With vdW-DF-cx, we obtain for LiAlSi2O6 (C2/c) an elastic constant C33 of 271 GPa, an elastic constant C44 of 95.0 GPa and an elastic constant C66 of 81.9 GPa. Calculations on body-centered cubic Li with DFT-PBEsol yield an elastic constant C33 of 14.7 GPa, an elastic constant C44 of 11.3 GPa and an elastic constant C66 of 11.3 GPa. Measurements on Li (Im-3m) find a C44 of 8.78 GPa (bcc, single crystal, 298 K).